Calculated properties

crystal, space group, system, method, elastic strain energy [meV per atom], average in-plane stress (σ_xx + σ_yy)/2 (tensile > 0) [GPa]
ordered Rb0.5Li1.5S, C2/m, "(100) in-plane biaxial strain of +2.25%, no out-of-plane cell relaxation", PET-MAD-S 1.6 (machine-learned potential), 3.703, 1.222